hydroxylated monoclinic HfO2(-111), with 2.3 terminal OH and 2.3 bridging OH per nm², surface O atom (bonded to 3 Hf, and to Hf of the adsorbate; 1.5 Å below the adsorbate-free surface's top heavy atom) beside the adsorbed product of the step O-H* + O-Hf(NMe2)3* → (O)2Hf(NMe2)2* + HNMe2 (earlier: Hf(NMe2)4 binds at O-H and loses NMe2 as HNMe2), coverage 0.76 per nm² by r²SCAN+rVV10 (remark: the product may have lower forms) -> smallest bond length d(O–Hf) 2.15 Å, longest O–Hf bond 2.24 Å, O–Hf bond length to the adsorbate 2.31 Å